compound, space group, method, remark, ΔE_f [eV per atom]
Zr4Pd4Cu4Ga2AlIn, I-42m, SOGGA11, -, -0.6
Al2CuGeO5, P3m1, BEEF-vdW, doubtful: it includes the strain energy of another functional's geometry, -1.8
TaW3Cu2, Cmmm, LDA, -, 0.2
Rb2NbBr2I4, I4/mmm, r2SCAN, -, -1.4
InAl3PBi3, Pmm2, HSE06, doubtful: it includes the strain energy of another functional's geometry, -0.1
Ag2TiN2, P-3m1, RPA@r2SCAN, -, -0.2
Cr2Pt3, I4/mmm, MS0, doubtful, -0.3
AgCu3Al3, R3m, HSE06, -, -0.1
cubic Laves phase NpRu2, -, PBEsol, -, 0.1
SrCaPt6In4, P6/mmm, SCAN, doubtful: it includes the strain energy of another functional's geometry, -0.8
TaMoIr2Co4, Amm2, HSE06, doubtful: the cell isn't fully relaxed, -0.3
Sn3S5Te, P3m1, HSE06, doubtful: it includes the strain energy of another functional's geometry, -0.3